Q: What does G0W0 with the Bethe-Salpeter equation (from r2SCAN) give for monoclinic K2Hf3O6(O2) in #12?
A: The computed optical bandgap at the G0W0/BSE level is 3.69 eV, the lowest direct excitonic transition energy from G₀W₀ and the Bethe–Salpeter equation is 3.69 eV and the computed electron–hole binding energy counted in the optical gap E_opt is 0.97 eV.